{"formula": "IrOs₁₁Si₁₂", "sg": "P4/mmm", "xc": "r2SCAN, Reuss's bound at 300 K", "r2SCAN Reuss-averaged bulk modulus at 300 K [GPa]": 302.6}
{"formula": "CoZn₃", "sg": "P6₃/mmc", "xc": "r2SCAN, Reuss's bound at 300 K", "r2SCAN Reuss-averaged bulk modulus at 300 K [GPa]": 108.1}